DFT results

Calculations on Cs2Na3Sc15In12Te32 (R-3m) with r2SCAN+rVV10 yield a formation energy of -1.0 eV atom⁻¹.

Calculations on tetragonal CN4Si2 (P42/m) with r²SCAN yield a formation energy of -0.7 eV atom⁻¹.

With r²SCAN, we obtain for trigonal Ag6Au5B4Pt19 (P31m) a formation energy of -0.1 eV atom⁻¹.

With r²SCAN, we obtain for tetragonal Cu5Hf8Pb2 (I4/mmm) a formation energy of -0.1 eV atom⁻¹.

With r²SCAN, we obtain for orthorhombic CuSb2 (Pnnm) a formation energy of 0.1 eV atom⁻¹.

With r2SCAN+rVV10, we obtain for rhombohedral As2S9 (R32) a formation energy of 0.0 eV atom⁻¹.

Calculations on monoclinic In15O24Pt (P2) with HSE yield a formation energy of -1.5 eV atom⁻¹.

Calculations on tetragonal AlCa7 (P4/mmm) with r²SCAN yield a formation energy of -0.1 eV atom⁻¹.

With r²SCAN, we obtain for rhombohedral BiK2NbO6 (R-3) a formation energy of -2.0 eV atom⁻¹.

With r2SCAN+rVV10, we obtain for orthorhombic GeTe3 (Pmm2) a formation energy of 0.1 eV atom⁻¹.

Calculations on rhombohedral KO3RbSn2 (R-3m) with r2SCAN+rVV10 yield a formation energy of -1.6 eV atom⁻¹.

Calculations on LaOSe (Cmce) with HSE yield a formation energy of -2.7 eV atom⁻¹.

Calculations on monoclinic Ni7RuSi8Zr8 (Pm) with r²SCAN yield a formation energy of -0.9 eV atom⁻¹.

With r²SCAN, we obtain for monoclinic Hf2Lu3N4 (C2/m) a formation energy of -1.8 eV atom⁻¹.

Calculations on monoclinic B2IN3Sr2 (P21) with r2SCAN+rVV10 yield a formation energy of -1.4 eV atom⁻¹.

Calculations on Co7GeN (F-43m) with r²SCAN yield a formation energy of 0.1 eV atom⁻¹.